[PBE0] MgSiO₃ (space group P1̄): heat of formation = -2.9 eV/atom; vs measured: MgSiO3 (phase not stated): formation enthalpy -1548 kJ/mol, or -3.2098 eV/atom (298 K)
[r²SCAN] Nb₃GaSi₅ (space group P3₁21): bulk modulus K = 177 GPa
[r2SCAN+rVV10] SnS₂ (space group Imma): bulk modulus K = 57 GPa; vs measured: SnS2 (berndtite, P-3m1): bulk modulus 29 GPa (single crystal, isothermal, linear P-V fit to 5 GPa, static compression)
[r2SCAN+rVV10] CsTaAs₂ (space group C2/c): magnetization M = 0.0 μB/atom